First-principles data

formula  symmetry  system  method  remark  result
elementary step CHCHCHCHCHCHO* + O* → CHCHCCHCHCHO* + OH* on Rh(100)  -  -  harmonic transition-state theory on optB88-vdW//rev-vdW-DF2  the same calculation in rev-vdW-DF2 missed its lab check on barriers  log10 k_fwd (s⁻¹ per site, unit coverages) at 200 °C -2.9; log10 k_fwd (s⁻¹ per site, unit coverages) at 300 °C -0.1; log10 k_fwd (s⁻¹ per site, unit coverages) at 400 °C 1.8; log10 of the reverse rate constant in s⁻¹ at 300 °C, per site at unit coverages -1.0
monoclinic ZrO2  P21/c  Sc on Zr's site next to Ti on Zr's site, charge 0, spin 1/2, about C1 symmetry, nucleus: Ti with 7 O at 1.81 to 2.44 Å, part of the defect, 4.21 Å from the atom with the most spin  r²SCAN on HSE06 geometries  a lower, rearranged state exists  integrated spin magnetization in the atom's Voronoi volume -0.002 electrons
the reactant complex of the gas-phase protolysis IrF6 + PH3 → Ir(PH2)F5 + HF  -  quartet  PBE0-D3(BJ)//ωB97X-D3(BJ)  not checked against measurements; strong spin-orbit coupling is left out  relative enthalpy at 298 K (vs. separated reactants) -48.6 kJ/mol
amorphous In-Zn oxide (In:Zn = 5:1)  -  In atom (bonded to 6 O; 3.94 Å from the defect) at an O vacancy holding one H (charge -1; as H on metal; the missing O was bonded to 4 In; nearest metals In at 2.0 Å, In at 2.2 Å, In at 2.3 Å, In at 2.4 Å and Zn at 3.3 Å)  LAK on r²SCAN geometries  such values missed their lab check, which had only other elements; a learned potential made the glass; it may ionize in a larger cell; metals trap two of the electrons, and in HSE06 such forms are almost never as stable as charge +1  C_Q (e²qQ/h) of ¹¹⁵In 193 MHz
amorphous phase of In-Ga-Zn-O with 2:1:1 cation stoichiometry  -  Ga atom (neighbours O at 1.88, 1.89, 1.99 and 2.23 Å; H at 1.64 Å; nearest metal Zn at 2.93 Å; 1.64 Å from the defect) at an O vacancy with one H 3.7 Å away (charge -1; as H on metal; the missing O was bonded to 1 In, 1 Ga and 1 Zn; the metals nearest to the vacant site are In at 2.2 Å, In at 2.6 Å, Ga at 3.3 Å, Zn at 3.6 Å and Ga at 3.8 Å)  LAK ΔSCF on r²SCAN geometries  not checked against measurements; a learned potential made the glass; it may ionize in a larger cell; metals trap two of the electrons, and in HSE06 such forms are almost never as stable as charge +1; includes a lasting rearrangement of the glass; without the cell's charged background, about 0.2 eV higher per unit of positive charge  Ga 2p binding energy relative to the average for gallium in the defect-free film -0.45 eV
gas-phase reaction WCl5 + Si(NH2)(OSiH3)3 → W(NHSi(OSiH3)3)Cl4 + HCl  -  second reactant: a molecular model of an amino group on oxide; surface modeled: silicon oxynitride  ωB97M-V//ωB97X-D3(BJ)  not checked against measurements; strong spin-orbit coupling is left out  ΔH of reaction at 298 K -33.3 kJ/mol; ΔrG(100 °C, 1 bar) -11.4 kJ/mol; ΔrG(200 °C, 1 bar) -5.5 kJ/mol; ΔrG(300 °C, 1 bar) 0.3 kJ/mol; ΔrG(400 °C, 1 bar) 6.1 kJ/mol
breakdown of IrCl(CO)3* into IrCl(CO)2* and CO* on an Ir(111) surface carrying a preadsorbed Si layer of 7.8 atoms per nm²  -  1.03 nm² cell  harmonic transition-state theory on optB88-vdW//rev-vdW-DF2  the same calculation in rev-vdW-DF2 missed its lab check on clean surfaces' barriers; a bond is so stretched that an adsorbate may be little more than its pieces; it may split as it lands; the barrier may be far too high, as the path may not begin at the reactant's lowest pose; only an estimate, as no saddle converged; may be too fast, as any rise to the separated fragments isn't counted  decadic logarithm of the forward rate coefficient in s⁻¹ at 200 °C 6.2; decadic logarithm of the forward rate coefficient in s⁻¹ at 300 °C 7.4; decadic logarithm of the forward rate coefficient in s⁻¹ at 400 °C 8.3
non-crystalline HfO2 layer over a non-crystalline Al2O3 underlayer  -  O atom (bonded to 3 Al at 1.77 to 1.81 Å; 2.0 Å from the defect's centre; 3.0 Å into the amorphous Al2O3 from the interface) at an O vacancy (charge +2; 4.2 Å into the amorphous Al2O3 from the interface) in a stack  PBEsol ΔSCF on HSE06 geometries  atoms' shifts narrowly missed their lab check; one small model of the interface; includes a wider rearrangement of the stack  core-level shift (CLS) of O 1s from its mean binding energy inside the pristine (defect-free) amorphous Al2O3 1.48 eV; initial-state contribution to the O 1s core-level shift relative to the mean line position inside defect-free amorphous Al2O3 1.28 eV; screening contribution to the O 1s binding-energy shift with respect to the average inside the a-Al2O3 without the defect 0.20 eV
amorphous phase of In-Ga-Zn-O with 3:1:1 cation stoichiometry  -  O atom (bonded to 3 In and 1 Zn; to 3 In without the defect; 2.22 Å from the defect) at an O vacancy with one H 3.9 Å away (charge +1; as H on metal; the missing O was bonded to 1 In and 3 Zn; the metals nearest to the vacant site are Zn at 2.0 Å, Zn at 2.1 Å, Zn at 2.4 Å, In at 2.5 Å and In at 3.0 Å)  r²SCAN  such values missed their lab check; a learned potential made the glass  nuclear quadrupole coupling constant C_Q of ¹⁷O 2.65 MHz; electric field gradient asymmetry parameter 0.87
nitrogen on oxygen's site with extra hydrogen near the interface of amorphous SiO2 on amorphous InGaZnO4, model 2  -  3.5 Å into the amorphous InGaZnO4 from interface 2  HSE06  one site in one model; a metastable level; the glass itself may hold the carrier; the passivant doesn't stay bonded at the defect; includes a wider rearrangement of the stack; an unsure charge correction; its depth differs with its charge; this method missed its lab check  (+5/+4) charge transition level above the VBM of amorphous InGaZnO4 0.97 eV
the aqueous cleavage of the Si-N bond of Si(NH2)(OH)2-NH2 (a cluster model of silicon nitride) by F⁻ with NH4⁺  -  3 further explicit waters, etchant at 1 mol/L, its parts already together, associative path  PBE0-D3(BJ)/SMD//B3LYP-D4  this method missed its lab check; ωB97M-V's Si-N barriers are far below those from measured etch rates  Gibbs energy of activation at 25 °C taken as the largest increase from the reactants or any preceding minimum 40.3 kJ/mol; log₁₀(k_TST/s⁻¹) per bond (25 °C, [preassociated etchant] = 1 M) 5.7
bare amorphous InGaZnO4  -  band of the antisymmetric C-H stretch of CH3 bonded to Ga (2 modes per cell) at the reacting site after the step AlMe2* → AlMe* + Me* (earlier: AlMe3 monomer dissociates at its bond to Me), 1.2 nm² cell  rev-vdW-DF2  not checked against measurements; one small patch, and a learned potential made the glass; the product may have lower forms  IR intensity per cell with the field normal to the surface 1.0 km/mol
zircon-type hafnium(IV) silicate  -  vanadium replacing hafnium  G0W0@r²SCAN + r²SCAN relaxation energies  less sure for a partly filled d or f shell; the host's gap may be too narrow; not converged with the cell's size; not checked against measurements  transition level ε(0/+) measured from the VBM 1.98 eV
amorphous In-Zn oxide (In:Zn = 1:2)  -  In atom (bonded to 6 O; 2.61 Å from the defect) at interstitial H (charge -1; as a hydroxyl; nearest metals In at 2.4 Å, Zn at 2.5 Å, Zn at 2.5 Å, In at 2.6 Å and Zn at 3.4 Å)  r²SCAN  such values missed their lab check, which had only other elements; a learned potential made the glass; it may ionize in a larger cell; metals trap two of the electrons, and in HSE06 such forms are almost never as stable as charge +1  C_Q (e²qQ/h) of ¹¹⁵In 95 MHz; electric field gradient asymmetry parameter 0.85
clean (111)-oriented Cu2O surface  -  surface O atom (bonded to N of the adsorbate; 2.6 Å above the adsorbate-free surface's top heavy atom) beside reacted NF3 (split into NO (with O from the slab, with no bond to the surface) and 3 × F (on Cu)), coverage 0.81 per nm²  r²SCAN+rVV10  another termination may be more stable; the surface is metastable, as it has a lower form; includes a rearrangement of the slab; other products may be lower  O–N(ads) bond length 1.09 Å
rutile (titanium(IV) oxide)  -  technetium replacing titanium, charge +2, spin 1/2, about C2 symmetry, nucleus: O with 3 Ti at 1.90 to 2.04 Å, 3.57 Å from the atom with the most spin, mean of 2 alike  HSE06  the sign means little, as η is near 1  eQV_zz/h at the ¹⁷O nucleus -1.61 MHz; asymmetry parameter η 0.93
(111) face of bare aluminum  -  ordered monolayer of the phosphonic acid C11H25O4P (R-PO(OH)2 → RPO3H* + ½ H2, R = 11-hydroxyundecyl), 3.63 molecules per nm², 1 per cell  rev-vdW-DF2  this kind of calculation missed its lab check  adlayer thickness from the outermost atom of the uncoated surface to that of the adsorbates, disregarding hydrogen 12.5 Å
polar orthorhombic HfO2 (space group 29) with cation-site La at 6.25% and compensating O vacancies on 1.56% of the O sublattice  -  (001) film at +2% biaxial strain, one quasi-random Hf30La2O63 cell, uniform polarization reversal through the tetragonal structure  r²SCAN+rVV10  the tetragonal structure is no minimum here, so the path may pass by others  mean displacement of the anion sublattice relative to the cation sublattice 0.479 Å; mean effective charge of an anion over its switching displacement -1.86 e
bilayer of GaSe-type GaInS2 (S-Ga-In-S from the bottom) sliding from AbbA BaaB to AbbA CbbC stacking  -  sites lettered from the bottom, anions in capitals  LDA  not checked against measurements; the LDA lacks long-range dispersion  interlayer binding energy (in AbbA BaaB stacking) 8.96 meV/Å²
clean (110) surface of tungsten  -  band of the in-plane vibration of H bonded to three W (the lower in wavenumber of 2 such; 2 modes per cell) at the reacting site after the step aniline → NHPh* + H* (aniline dissociates at a bond to H), 1.1 nm² cell  rev-vdW-DF2  such values missed their lab check in r2SCAN+rVV10; the product may have lower forms  intensity-weighted band center in the harmonic approximation 545 cm⁻¹
single adatom of Ru on Ta(110) with one quarter of its top-layer sites taken by Cr  -  -  transition-state theory on PBEsol  not checked against measurements; the added element's arrangement is assumed; the prefactor is assumed, and may be tenfold off  exchange frequency per pathway with a surface atom at 25 °C 44 s⁻¹; exchange frequency per pathway with a surface atom at 100 °C 6100 s⁻¹
amorphous phase of In-Ga-Zn-O with 2:3:1 cation stoichiometry  -  Zn atom (neighbours O at 1.99, 2.00, 2.04, 2.13 and 2.25 Å; nearest metal Ga at 2.66 Å; 4.32 Å from the defect) at an O vacancy holding one H (charge 0; as H on metal; the missing O was bonded to 1 In, 2 Ga and 1 Zn; nearest metals Ga at 1.8 Å, Ga at 2.2 Å, In at 2.4 Å, Zn at 2.9 Å and Ga at 3.6 Å)  r²SCAN  not checked against measurements; a learned potential made the glass; it may ionize in a larger cell; the isotropic part lacks core polarization; this form is never the stable one in HSE06  isotropic HFCC of ⁶⁷Zn 64.0 MHz; smallest-magnitude ⁶⁷Zn A-tensor principal component 58.6 MHz; zinc-67 principal hyperfine parameter A of intermediate magnitude 60.4 MHz; principal ⁶⁷Zn hyperfine coupling constant of largest magnitude 72.9 MHz
clean (2 × 1) Si(001) surface  -  band of the O-H stretch of OH bonded to Ge (one mode per cell) at the reacting site after the step H2O(g) → OH* + H* (at neighbouring atoms of two dimers in one row (bare Ge and bare Ge)), 2.4 nm² cell  rev-vdW-DF2  the product may have lower forms  average length of the stretching bonds 0.975 Å
Si–O bond cleavage in SiH(OSiH3)2–OSiH3 (HSQ cluster model) by HF2⁻ in aqueous solution  -  3 further explicit waters, etchant at 1 mol/L, an alternative to the lowest path found, associative path  ωB97M-V/C-PCM//B3LYP-D4  this method missed its lab check; rough, as a constrained structure stands in for a saddle  Gibbs energy of activation at 25 °C taken as the largest increase from the reactants or any preceding minimum 62.4 kJ/mol
product complex of the gas-phase protolysis Pt(CH3)3Cp + HCOOH → Pt(HCOO)(CH3)3 + CpH  -  singlet  ωB97M-V//ωB97X-D3(BJ)  not checked against measurements  relative enthalpy at 298 K (vs. separated reactants) -25.4 kJ/mol
rhombohedral LaAlO3  R-3c  In on La's site, with the pure elements as reservoirs  r²SCAN with HSE06 band edges  not checked against measurements  defect formation energy at mid-gap 6.71 eV; lowest-formation-energy charge state at midgap 0.00 e
the reaction Ti(N(CH3)2)3Cp(g) + 5/2 SiH2Cl2(g) → TiSi2(s) + CpH(g) + 3 CH3NCH2(g) + 1/2 SiCl2(g) + 3/2 H2(g) + 4 HCl(g)  -  -  rev-vdW-DF2  this method missed its lab check, putting depositions too far uphill  ΔE_rxn (electronic) 7.75 eV; ΔG_rxn (200 °C, each gas at 1 bar) 2.81 eV; ΔG_rxn (300 °C, each gas at 1 bar) 1.91 eV; ΔG_rxn (400 °C, each gas at 1 bar) 1.00 eV
amorphous ternary oxide containing indium and zinc in a mole ratio of 1 to 1  -  O atom (bonded to 1 In and 3 Zn; 3.66 Å from the defect) at an O vacancy (charge 0; the missing O was bonded to 1 In and 3 Zn; nearest metals In at 1.9 Å, Zn at 2.0 Å, Zn at 2.3 Å, Zn at 2.4 Å and In at 2.9 Å)  r²SCAN  such values missed their lab check; a learned potential made the glass; it may ionize in a larger cell  nuclear quadrupole coupling constant C_Q of ¹⁷O 1.70 MHz; electric field gradient asymmetry parameter 0.38
clean (0001) surface of cobalt  -  surface Co atom (bonded to 9 Co, and to Cl of the adsorbate; 0.1 Å above the adsorbate-free surface's top heavy atom; one of 5 alike) beside the adsorbed product of the step TiCl4 → TiCl3* + Cl*, coverage 1.19 per nm²  r²SCAN ΔSCF on r²SCAN+rVV10 geometries  its lab check passed, but had no case like this; the product may have lower forms; about the mean of a spin-split line  Co 2p3/2 binding energy shift relative to the substrate peak -0.14 eV; ΔBE_initial(Co 2p3/2) vs. substrate peak -0.17 eV; final-state (screening) contribution to the Co 2p3/2 binding energy shift from the substrate line 0.03 eV
amorphous Al2O3 on β-Ga2O3(-201)  -  Al atom (bonded to 4 O at 1.75 to 1.87 Å; 2.4 Å from the defect's centre; 0.1 Å into the amorphous Al2O3 from the interface) at an O vacancy with added H (charge +3; 1.6 Å into the amorphous Al2O3 from the interface) in a stack  PBEsol ΔSCF on HSE06 geometries  atoms' shifts narrowly missed their lab check; one small model of the interface; the glass has partly ordered; includes a wider rearrangement of the stack; atoms move off their sites; the passivant doesn't stay bonded at the defect; the frozen core made Al's shifts 12% off in test molecules  core-level shift (CLS) of Al 2p from its mean binding energy inside the pristine (defect-free) amorphous Al2O3 0.78 eV; initial-state contribution to the Al 2p core-level shift relative to the mean line position inside defect-free amorphous Al2O3 0.93 eV; screening contribution to the Al 2p binding-energy shift with respect to the average inside the a-Al2O3 without the defect -0.15 eV
gas-phase protonolysis TS for CrO2Cl2 + HI → CrO2ClI + HCl  -  singlet path  ωB97X-D3(BJ)  -  imaginary frequency magnitude 639 cm⁻¹; Hirshfeld group charge Q of the atoms originating from the first reactant -0.16 e
monoclinic hafnium dioxide  P21/c, #14  tellurium replacing oxygen, charge +1, spin 1/2, on the O site with 3 Hf at a mean 2.08 Å, about C1 symmetry, nucleus: O with 4 Hf at 2.08 to 2.33 Å, 2.84 Å from the atom with the most spin  r²SCAN on HSE06 geometries  this charge is never the stable one; in a test radical the isotropic part was over 25% off the all-electron value  isotropic hyperfine parameter a for ¹⁷O -10.2 MHz; ¹⁷O anisotropic hfi parameter (A∥ − a)/2 -2.28 MHz